With ωB97X-D3(BJ), we obtain for the CH3CH2OH + SiCl(OSiH3)3 → HCl + Si(OSiH3)3(OCH2CH3) transition state (gas phase) (singlet path; second reactant: a molecular model of a chloride; surface modeled: silica) a breaking H–O bond length of 0.97 Å, a H–O Mayer BO (bond being broken) of 0.88, a breaking Si–Cl bond length of 2.28 Å, a Si–Cl Mayer BO (bond being broken) of 0.79, an incipient H–Cl bond distance of 2.17 Å and a BO_Mayer(H–Cl) of the forming bond of 0.09.
With ωB97X-D3(BJ), we obtain for the product complex of the gas-phase protolysis Rh(acac)(cod) + N2H4 → Rh(NH2NH)(cod) + Hacac (singlet; Hacac: acetylacetone (enol), acac: acetylacetonate, cod: 1,5-cyclooctadiene) a r(H–O) for the bond made in the reaction of 1.02 Å and a MBO(H–O) for the bond formed during the reaction of 0.84.
With ωB97X-D3(BJ), we obtain for the gas-phase reaction MoO2Br2 + SiF(OH)(OSiH3)2 → MoO(OSiF(OSiH3)2)(OH)Br2 (second reactant: a molecular model of a silanol beside a fluoride; surface modeled: silica) a H–O distance in the product (broken bond) of 4.10 Å, a H-O Mayer BO (cleaved bond, product) of 0.00, a r(Mo–O) for the bond formed in the product of 1.84 Å, a Mayer bond order between the newly bonded Mo and O atoms in the product of 0.96, a r(H–O) for the bond formed in the product of 0.97 Å and a Mayer bond order between the newly bonded H and O atoms in the product of 0.93.
Calculations on the transition state of the gas-phase protolysis Ir(acac)(CO)2 + HN(CH3)2 → Ir(N(CH3)2)(CO)2 + Hacac (singlet path; Hacac: acetylacetone (enol), acac: acetylacetonate) with ωB97X-D3(BJ) yield an incipient H–O bond distance of 0.99 Å and a BO_Mayer(H–O) of the forming bond of 0.81.
Calculations on the gas-phase reaction Mo(MeCp)(CO)(NO) + SiH3OH → MoH(OSiH3)(MeCp)(CO)(NO) (second reactant: a molecular model of a lone silanol, in its smallest model; surface modeled: silica) with ωB97X-D3(BJ) yield a H–O distance in the product (broken bond) of 3.48 Å, a H-O Mayer BO (cleaved bond, product) of 0.00, a r(Mo–H) for the bond formed in the product of 1.69 Å, a Mayer bond order between the newly bonded Mo and H atoms in the product of 0.78, a r(Mo–O) for the bond formed in the product of 2.04 Å and a Mayer bond order between the newly bonded Mo and O atoms in the product of 0.73.
With ωB97X-D3(BJ), we obtain for the gas-phase reaction MoOCl4 + Si(OH)(CH3)(OSiH3)2 → Mo(OSi(CH3)(OSiH3)2)(OH)Cl4 (second reactant: a molecular model of a silanol beside a methyl; surface modeled: a low-k organosilicate) a H–O distance in the product (broken bond) of 3.62 Å, a H-O Mayer BO (cleaved bond, product) of 0.00, a r(Mo–O) for the bond formed in the product of 1.78 Å, a Mayer bond order between the newly bonded Mo and O atoms in the product of 1.17, a r(H–O) for the bond formed in the product of 0.97 Å and a Mayer bond order between the newly bonded H and O atoms in the product of 0.91.
Calculations on the reactant complex of the gas-phase reaction Al(CH3CH(CH3)O)(CH3)2 + Si(OH)(NH2)3 → Al(OSi(NH2)3)(CH3)2 + CH3CH(CH3)OH (singlet; second reactant: a molecular model of a silanol on nitride; surface modeled: silicon nitride) with ωB97X-D3(BJ) yield a r(H–O) for the bond made in the reaction of 1.68 Å and a MBO(H–O) for the bond formed during the reaction of 0.10.
With ωB97X-D3(BJ), we obtain for the reactant complex (RC) for the addition reaction MoO2Cl2 + CH3OH → MoO(CH3O)(OH)Cl2 in the gas phase (total electron spin 0) a H-O internuclear distance for the bond broken in going from reactants to products of 0.97 Å, a Mayer bond order of the reaction's scissile H–O bond of 0.94, a r(Mo–O) for the bond made in the reaction of 2.41 Å, a MBO(Mo–O) for the bond formed during the reaction of 0.24, a r(H–O) for the bond made in the reaction of 3.20 Å and a MBO(H–O) for the bond formed during the reaction of 0.00.
With ωB97X-D3(BJ), we obtain for the reactant complex of the gas-phase reaction Al(CH3CH(CH3)O)(CH3)2 + SiH3OH → Al(OSiH3)(CH3)2 + CH3CH(CH3)OH (singlet; second reactant: a molecular model of a lone silanol, in its smallest model; surface modeled: silica) a r(H–O) for the bond made in the reaction of 1.97 Å and a MBO(H–O) for the bond formed during the reaction of 0.06.
Calculations on the reactant complex of the gas-phase reaction Hf(CH3O)3Cp + C6H5OH → Hf(OC6H5)(CH3O)2Cp + CH3OH (singlet; second reactant: a molecular model of a phenolic hydroxyl; surface modeled: an oxidised carbon mask, or a resist) with ωB97X-D3(BJ) yield a r(H–O) for the bond made in the reaction of 1.72 Å and a MBO(H–O) for the bond formed during the reaction of 0.09.
With ωB97X-D3(BJ), we obtain for the transition state of the gas-phase reaction Al(CH3CH(CH3)O)(CH3)2 + cyclo[NHSiH2NHSiH2] → Al(cyclo[NSiH2NHSiH2])(CH3)2 + CH3CH(CH3)OH (singlet path; second reactant: a molecular model of a silazane ring of two Si; surface modeled: silicon nitride) an incipient H–O bond distance of 1.22 Å and a BO_Mayer(H–O) of the forming bond of 0.47.
Calculations on the transition state of the gas-phase protolysis Rh(acac)(cod) + HI → Rh(cod)I + Hacac (singlet path; Hacac: acetylacetone (enol), acac: acetylacetonate, cod: 1,5-cyclooctadiene) with ωB97X-D3(BJ) yield an incipient H–O bond distance of 1.13 Å and a BO_Mayer(H–O) of the forming bond of 0.51.
With ωB97X-D3(BJ), we obtain for the transition state of the gas-phase reaction RuO4 + Si(OH)(CH3)(OSiH3)2 → RuO3(OSi(CH3)(OSiH3)2)(OH) (singlet path; second reactant: a molecular model of a silanol beside a methyl; surface modeled: a low-k organosilicate) a breaking H–O bond length of 1.33 Å, a H–O Mayer BO (bond being broken) of 0.30, an incipient Ru–O bond distance of 2.19 Å, a BO_Mayer(Ru–O) of the forming bond of 0.52, an incipient H–O bond distance of 1.11 Å and a BO_Mayer(H–O) of the forming bond of 0.63.
Calculations on the reactant complex of the gas-phase reaction CH3C(O)OH + Si(NH2)4 → NH3 + Si(NH2)3(OC(O)(CH3)) (singlet; second reactant: a molecular model of an amino group; surface modeled: silicon nitride) with ωB97X-D3(BJ) yield a H-O internuclear distance for the bond broken in going from reactants to products of 1.01 Å, a Mayer bond order of the reaction's scissile H–O bond of 0.86, a Si-N internuclear distance for the bond broken in going from reactants to products of 1.76 Å, a Mayer bond order of the reaction's scissile Si–N bond of 1.02, a r(H–N) for the bond made in the reaction of 1.74 Å and a MBO(H–N) for the bond formed during the reaction of 0.16.
With ωB97X-D3(BJ), we obtain for the gas-phase reaction Mo(MeCp)(CO)(NO) + HOSiH2OSiH2OH → MoH(OSiH2OSiH2OH)(MeCp)(CO)(NO) (second reactant: a molecular model of a pair of neighbouring silanols; surface modeled: silica) a H–O distance in the product (broken bond) of 3.48 Å, a H-O Mayer BO (cleaved bond, product) of 0.00, a r(Mo–H) for the bond formed in the product of 1.69 Å, a Mayer bond order between the newly bonded Mo and H atoms in the product of 0.78, a r(Mo–O) for the bond formed in the product of 2.03 Å and a Mayer bond order between the newly bonded Mo and O atoms in the product of 0.72.
Calculations on the reactant complex (RC) for gas-phase formation of MoO(OSi(OSiH3)3)(OH)Br2 from MoO2Br2 and Si(OH)(OSiH3)3 (singlet; second reactant: a molecular model of a lone silanol; surface modeled: silica) with ωB97X-D3(BJ) yield a H-O internuclear distance for the bond broken in going from reactants to products of 0.96 Å, a Mayer bond order of the reaction's scissile H–O bond of 0.91, a r(Mo–O) for the bond made in the reaction of 2.43 Å, a MBO(Mo–O) for the bond formed during the reaction of 0.20, a r(H–O) for the bond made in the reaction of 2.76 Å and a MBO(H–O) for the bond formed during the reaction of 0.00.
With ωB97X-D3(BJ), we obtain for the reactant complex (RC) for MoOCl4 + Si(OH)(OSiH3)3 → Mo(OSi(OSiH3)3)(OH)Cl4 (gas phase) (singlet; second reactant: a molecular model of a lone silanol; surface modeled: silica) a H-O internuclear distance for the bond broken in going from reactants to products of 0.97 Å, a Mayer bond order of the reaction's scissile H–O bond of 0.89, a r(Mo–O) for the bond made in the reaction of 2.40 Å, a MBO(Mo–O) for the bond formed during the reaction of 0.21, a r(H–O) for the bond made in the reaction of 4.43 Å and a MBO(H–O) for the bond formed during the reaction of 0.00.
Calculations on the gas-phase reaction Ru(C2H5)Cp(CO) + Si(OH)(CH3)(OSiH3)2 → RuH(OSi(CH3)(OSiH3)2)(C2H5)Cp(CO) (second reactant: a molecular model of a silanol beside a methyl; surface modeled: a low-k organosilicate) with ωB97X-D3(BJ) (remark: a species has a lower, rearranged form) yield a H–O distance in the product (broken bond) of 2.32 Å, a H-O Mayer BO (cleaved bond, product) of 0.00, a r(Ru–H) for the bond formed in the product of 1.58 Å, a Mayer bond order between the newly bonded Ru and H atoms in the product of 0.77, a r(Ru–O) for the bond formed in the product of 2.05 Å and a Mayer bond order between the newly bonded Ru and O atoms in the product of 0.59.
With ωB97X-D3(BJ), we obtain for the reactant complex of the gas-phase reaction Ru(C2H5)Cp(CO) + Si(OH)(CH3)(OSiH3)2 → RuH(OSi(CH3)(OSiH3)2)(C2H5)Cp(CO) (singlet; second reactant: a molecular model of a silanol beside a methyl; surface modeled: a low-k organosilicate) a H-O internuclear distance for the bond broken in going from reactants to products of 0.97 Å, a Mayer bond order of the reaction's scissile H–O bond of 0.85, a r(Ru–H) for the bond made in the reaction of 2.56 Å, a MBO(Ru–H) for the bond formed during the reaction of 0.03, a r(Ru–O) for the bond made in the reaction of 3.51 Å and a MBO(Ru–O) for the bond formed during the reaction of 0.00.
With ωB97X-V, we obtain for the gas-phase reaction Ru(chd)(CO)2 + Si(OH)2(OSiH3)2 → RuH(OSi(OH)(OSiH3)2)(chd)(CO)2 (second reactant: a molecular model of a geminal silanol; surface modeled: silica; chd: 1,3-cyclohexadiene) (remark: the new group bends back onto the metal, which a surface may not allow) a H–O distance in the product (broken bond) of 2.59 Å, a H-O Mayer BO (cleaved bond, product) of 0.00, a r(Ru–H) for the bond formed in the product of 1.57 Å, a Mayer bond order between the newly bonded Ru and H atoms in the product of 0.87, a r(Ru–O) for the bond formed in the product of 2.06 Å and a Mayer bond order between the newly bonded Ru and O atoms in the product of 0.48.
With ωB97X-D3(BJ), we obtain for the gas-phase reaction Mo(CO)5 + B(OH)(OSiH3)2 → MoH(OB(OSiH3)2)(CO)5 (second reactant: a molecular model of boron's hydroxyl; surface modeled: silica) (remark: the product's new H bridges the metal and a ligand's carbon) a H–O distance in the product (broken bond) of 2.57 Å, a H-O Mayer BO (cleaved bond, product) of 0.02, a r(Mo–H) for the bond formed in the product of 1.80 Å, a Mayer bond order between the newly bonded Mo and H atoms in the product of 0.50, a r(Mo–O) for the bond formed in the product of 2.08 Å and a Mayer bond order between the newly bonded Mo and O atoms in the product of 0.52.
With ωB97X-D3(BJ), we obtain for the product complex of the gas-phase reaction Hf(CH3O)(MeCp)2(CH3) + HOSiH2OSiH2OH → Hf(OSiH2OSiH2OH)(MeCp)2(CH3) + CH3OH (singlet; second reactant: a molecular model of a pair of neighbouring silanols; surface modeled: silica) a r(H–O) for the bond made in the reaction of 0.98 Å and a MBO(H–O) for the bond formed during the reaction of 0.85.
With ωB97X-D3(BJ), we obtain for the transition state of the gas-phase reaction Ru(chd)(CO)2 + Si(OH)(NH2)3 → RuH(OSi(NH2)3)(chd)(CO)2 (singlet path; second reactant: a molecular model of a silanol on nitride; surface modeled: silicon nitride; chd: 1,3-cyclohexadiene) a breaking H–O bond length of 1.51 Å, a H–O Mayer BO (bond being broken) of 0.20, an incipient Ru–H bond distance of 1.60 Å, a BO_Mayer(Ru–H) of the forming bond of 0.62, an incipient Ru–O bond distance of 2.14 Å and a BO_Mayer(Ru–O) of the forming bond of 0.46.
Calculations on the reactant complex of the gas-phase reaction Mo(CO)5 + B(OH)(OSiH3)2 → MoH(OB(OSiH3)2)(CO)5 (singlet; second reactant: a molecular model of boron's hydroxyl; surface modeled: silica) with ωB97X-D3(BJ) yield a H-O internuclear distance for the bond broken in going from reactants to products of 0.97 Å, a Mayer bond order of the reaction's scissile H–O bond of 0.89, a r(Mo–H) for the bond made in the reaction of 2.75 Å, a MBO(Mo–H) for the bond formed during the reaction of 0.03, a r(Mo–O) for the bond made in the reaction of 2.39 Å and a MBO(Mo–O) for the bond formed during the reaction of 0.23.
Calculations on the gas-phase reaction NH3 + Si(OCH3)(OSiH3)3 → CH3OH + Si(NH2)(OSiH3)3 (second reactant: a molecular model of a methoxy group; surface modeled: silica) with ωB97X-D3(BJ) yield a H-O distance (new bond, first product) of 0.96 Å, a H-O Mayer BO (bond formed, product 1) of 0.98, a newly formed Si–N bond distance in product 2 of 1.70 Å, a Mayer bond order (MBO) of the newly formed Si–N bond in the second product of 1.31 and a q_Hirshfeld(Si) at the reaction site in the second product of 0.58 e.
With ωB97X-D3(BJ), we obtain for the gas-phase reaction CH3C(O)OH + cyclo[CH2SiH2CH2SiH2] → CH3SiH2CH2SiH2OC(CH3)O (second reactant: a molecular model of a carbosilane ring of two Si; surface modeled: a low-k organosilicate) a H–O distance in the product (broken bond) of 4.74 Å, a H-O Mayer BO (cleaved bond, product) of 0.00, a r(H–C) for the bond formed in the product of 1.10 Å, a Mayer bond order between the newly bonded H and C atoms in the product of 0.93, a r(Si–O) for the bond formed in the product of 1.70 Å and a Mayer bond order between the newly bonded Si and O atoms in the product of 1.03.
With ωB97X-D3(BJ), we obtain for the transition state of the gas-phase reaction RuO4 + HOSiH2OSiH2OH → RuO3(OSiH2OSiH2OH)(OH) (singlet path; second reactant: a molecular model of a pair of neighbouring silanols; surface modeled: silica) a breaking H–O bond length of 1.31 Å, a H–O Mayer BO (bond being broken) of 0.32, an incipient Ru–O bond distance of 2.20 Å, a BO_Mayer(Ru–O) of the forming bond of 0.53, an incipient H–O bond distance of 1.12 Å and a BO_Mayer(H–O) of the forming bond of 0.60.
With ωB97X-D3(BJ), we obtain for the first-order saddle point on the gas-phase addition pathway from MoO2Cl2 + CH3OH to MoO(CH3O)(OH)Cl2 (via the spin-singlet route) a breaking H–O bond length of 1.26 Å, a H–O Mayer BO (bond being broken) of 0.38, an incipient Mo–O bond distance of 2.09 Å, a BO_Mayer(Mo–O) of the forming bond of 0.59, an incipient H–O bond distance of 1.17 Å and a BO_Mayer(H–O) of the forming bond of 0.53.
With ωB97X-D3(BJ), we obtain for the product complex of the gas-phase reaction Al(CH3CH(CH3)O)(CH3)2 + SiF(OH)(OSiH3)2 → Al(OSiF(OSiH3)2)(CH3)2 + CH3CH(CH3)OH (singlet; second reactant: a molecular model of a silanol beside a fluoride; surface modeled: silica) a r(H–O) for the bond made in the reaction of 0.98 Å and a MBO(H–O) for the bond formed during the reaction of 0.89.
Calculations on the transition state of the gas-phase reaction Si(CH3)3(OCH3) + SiH(OSiH3)3 → Si(CH3)3(Si(OSiH3)3) + CH3OH (singlet path; second reactant: a molecular model of a hydride; surface modeled: silica) with ωB97X-D3(BJ) yield an incipient H–O bond distance of 1.01 Å and a BO_Mayer(H–O) of the forming bond of 0.76.